GGA-PBEsol gives the band of the O-H stretch of hydrogen-bonded OH bonded to Si (one mode per cell) at the reacting site after the step O-SiMe3* + AlMe2(OiPr) → O-AlMe(OiPr)* + SiMe4 (earlier: SiMe3(NMe2) binds at O-H and loses NMe2 as HNMe2) on α-cristobalite SiO2(101) with 4.9 single silanols per nm² (1.6 nm² cell) (remark: not checked against measurements; the product may have lower forms; rough, from few k-points) an IIR per cell (in-plane, x + y) of 2300 km/mol.